Computed values

gas-phase reaction AlCl2(acac) → AlCl(acac) + Cl, acac: acetylacetonato by r2SCAN-D4//PBE0-D3(BJ) (remark: not checked against measurements) → bond dissociation enthalpy at 298 K 518.3 kJ/mol
gas-phase reaction Cr(OAc)3 → Cr(OAc)2 + OAc by r2SCAN-D4//PBE0-D3(BJ) (remark: not checked against measurements) → bond dissociation enthalpy at 298 K 358.3 kJ/mol
the gas-phase reaction GeCl3Br → GeCl2Br + Cl by ωB97M(2)//PBE0-D3(BJ) → bond dissociation enthalpy at 298 K 370.2 kJ/mol
gas-phase reaction MoO2Cl2(NH3) → MoO2Cl2 + NH3 by PBE0-D3(BJ) (remark: this method missed its lab check) → bond dissociation enthalpy at 298 K 66.6 kJ/mol, reaction entropy at 298 K and 1 bar 142 J/(mol K)
gas-phase reaction Sc(iPr-fmd)3 → Sc(iPr-fmd)2 + iPr-fmd, iPr-fmd: N,N'-diisopropylformamidinato by ωB97M(2)//PBE0-D3(BJ) (remark: not checked against measurements) → bond dissociation enthalpy at 298 K 488.7 kJ/mol
gas-phase reaction Pb(NEtMe)2 → Pb(NEtMe) + NEtMe by ωB97M-V//PBE0-D3(BJ) (remark: not checked against measurements) → bond dissociation enthalpy at 298 K 186.4 kJ/mol, Gibbs energy of reaction at 298 K and 1 bar 128 kJ/mol, Gibbs energy of reaction at 500 K and 1 bar 87 kJ/mol, Gibbs energy of reaction at 700 K and 1 bar 46 kJ/mol
gas-phase reaction CoH(CO)4 → Co(CO)4 + H by ωB97M(2)//PBE0-D3(BJ) (remark: not checked against measurements; far from the other functionals) → bond dissociation enthalpy at 298 K 312.1 kJ/mol
gas-phase reaction P(iPr)Cl2 → PCl2 + iPr by CCSD(T)//PBE0-D3(BJ) → bond dissociation enthalpy at 298 K 280.6 kJ/mol
the gas-phase reaction Hf(NHMe)(OMe)3 → Hf(OMe)3 + NHMe by CCSD(T)//PBE0-D3(BJ) (remark: not checked against measurements) → bond dissociation enthalpy at 298 K 397.9 kJ/mol
gas-phase reaction NbF4(NEt2) → NbF4 + NEt2 by PBE0-D3(BJ) (remark: not checked against measurements) → bond dissociation enthalpy at 298 K 290.2 kJ/mol, reaction entropy at 298 K and 1 bar 191 J/(mol K)
gas-phase reaction SbMe2(tBu) → SbMe2 + tBu by ωB97M(2)//PBE0-D3(BJ) → bond dissociation enthalpy at 298 K 224.5 kJ/mol
the gas-phase reaction Ge(NMe2)3(OiPr) → Ge(NMe2)3 + OiPr by r2SCAN-D4//PBE0-D3(BJ) (remark: not checked against measurements) → bond dissociation enthalpy at 298 K 342.0 kJ/mol
gas-phase reaction InCl2(NHEt) → InCl2 + NHEt by r2SCAN-D4//PBE0-D3(BJ) (remark: not checked against measurements) → bond dissociation enthalpy at 298 K 233.3 kJ/mol
gas-phase reaction Ru(CO)4(OH2) → Ru(CO)4 + H2O by CCSD(T)//PBE0-D3(BJ) → bond dissociation enthalpy at 298 K 26.3 kJ/mol
gas-phase reaction VO(OiPr)3 → VO(OiPr)2 + OiPr by ωB97M(2)//PBE0-D3(BJ) (remark: not checked against measurements) → bond dissociation enthalpy at 298 K 390.8 kJ/mol
gas-phase reaction W(NtBu)2(OEt)2 → W(NtBu)2(OEt) + OEt by PBE0-D3(BJ) (remark: not checked against measurements) → bond dissociation enthalpy at 298 K 410.3 kJ/mol, reaction entropy at 298 K and 1 bar 225 J/(mol K)
gas-phase reaction SnMe2F2 → SnMe2F + F by r2SCAN-D4//PBE0-D3(BJ) → bond dissociation enthalpy at 298 K 501.0 kJ/mol
gas-phase reaction Mo(CO)5 → Mo(CO)4 + CO by ωB97M-V//PBE0-D3(BJ) (remark: this method missed its lab check) → bond dissociation enthalpy at 298 K 146.6 kJ/mol, Gibbs energy of reaction at 298 K and 1 bar 100 kJ/mol, Gibbs energy of reaction at 500 K and 1 bar 67 kJ/mol, Gibbs energy of reaction at 700 K and 1 bar 35 kJ/mol
the gas-phase reaction GaBr3(AsH3) → GaBr3 + AsH3 by r2SCAN-D4//PBE0-D3(BJ) (remark: this method missed its lab check) → bond dissociation enthalpy at 298 K 46.9 kJ/mol
the gas-phase reaction InH2(CF3) → InH2 + CF3 by ωB97M-V//PBE0-D3(BJ) (remark: not checked against measurements) → bond dissociation enthalpy at 298 K 273.7 kJ/mol, Gibbs energy of reaction at 298 K and 1 bar 231 kJ/mol, Gibbs energy of reaction at 500 K and 1 bar 202 kJ/mol, Gibbs energy of reaction at 700 K and 1 bar 173 kJ/mol
gas-phase reaction InMe2(iBu) → InMe2 + iBu by ωB97M-V//PBE0-D3(BJ) (remark: not checked against measurements) → bond dissociation enthalpy at 298 K 256.5 kJ/mol, Gibbs energy of reaction at 298 K and 1 bar 201 kJ/mol, Gibbs energy of reaction at 500 K and 1 bar 160 kJ/mol, Gibbs energy of reaction at 700 K and 1 bar 120 kJ/mol
gas-phase reaction InH2(OMe) → InH2 + OMe by CCSD(T)//PBE0-D3(BJ) (remark: not checked against measurements) → bond dissociation enthalpy at 298 K 332.9 kJ/mol
gas-phase reaction SiH(OMe)3 → Si(OMe)3 + H by r2SCAN-D4//PBE0-D3(BJ) → bond dissociation enthalpy at 298 K 384.3 kJ/mol
gas-phase reaction Fe(guan)2 → Fe(guan) + guan, guan: N,N'-diisopropyl-2-dimethylamidoguanidinato by PBE0-D3(BJ) (remark: not checked against measurements; a ground state's spin is unsure) → bond dissociation enthalpy at 298 K 402.5 kJ/mol, reaction entropy at 298 K and 1 bar 219 J/(mol K)
gas-phase reaction WO2F2 → WOF2 + O by PBE0-D3(BJ) (remark: not checked against measurements) → bond dissociation enthalpy at 298 K 677.9 kJ/mol, reaction entropy at 298 K and 1 bar 150 J/(mol K)
gas-phase reaction AlMe2(OH) → AlMe(OH) + Me by ωB97M-V//PBE0-D3(BJ) (remark: not checked against measurements) → bond dissociation enthalpy at 298 K 354.5 kJ/mol, Gibbs energy of reaction at 298 K and 1 bar 311 kJ/mol, Gibbs energy of reaction at 500 K and 1 bar 280 kJ/mol, Gibbs energy of reaction at 700 K and 1 bar 249 kJ/mol
gas-phase reaction AlCl2 → AlCl + Cl by ωB97M-V//PBE0-D3(BJ) in PySCF (remark: not checked against measurements) → bond dissociation enthalpy at 298 K 280.1 kJ/mol
gas-phase reaction NbCl4(hmds) → NbCl4 + hmds, hmds: bis(trimethylsilyl)amido by CCSD(T)//PBE0-D3(BJ) (remark: not checked against measurements) → bond dissociation enthalpy at 298 K 321.2 kJ/mol
gas-phase reaction W(OiPr)6 → W(OiPr)5 + OiPr by r2SCAN-D4//PBE0-D3(BJ) (remark: not checked against measurements) → bond dissociation enthalpy at 298 K 336.6 kJ/mol
the gas-phase reaction CaCp2 → CaCp + Cp by CCSD(T)//PBE0-D3(BJ) (remark: not checked against measurements) → bond dissociation enthalpy at 298 K 396.1 kJ/mol
gas-phase reaction GaMe3(NHMe2) → GaMe3 + HNMe2 by CCSD(T)//PBE0-D3(BJ) → bond dissociation enthalpy at 298 K 90.8 kJ/mol
gas-phase reaction W(NtBu)2Cl2 → W(NtBu)2Cl + Cl by ωB97M(2)//PBE0-D3(BJ) → bond dissociation enthalpy at 298 K 446.1 kJ/mol